First-principles data

formula  space group  functional  result
CsSbSTe  R3m  DFT (r2SCAN)  lowest zone-centre optic mode frequency (negative when imaginary) 14.33 cm^-1; mean clamped-ion dielectric constant 9.605; long-wavelength refractive index n$_∞$ averaged over polarisation directions 3.099
HfTeHBr  R3m  MACE-MPA-0+D3(BJ) (machine-learned potential)  lowest zone-centre optic mode frequency (negative when imaginary) 104.9 cm^-1